r2SCAN run on PtPd3Te8 (P-3m1), (10-10) surface, 7.0 Å film finished: surface energy = 0.33 J/m²
PET-OMAD-S (machine-learned potential) run on YRh2Sn (P63/mmc), (10-10) surface, 11.5 Å film finished: surface energy = 1.72 J/m²